DFT results

At the r²SCAN level, ordered PdTe0.25Se0.25S1.5 (P1, no. 1) (remark: doubtful: it includes the strain energy of another functional's geometry) shows a ΔH_mix relative to Pd2SeS3 (Pc) and Pd2TeS3 (Pc) of -5.352 meV atom⁻¹.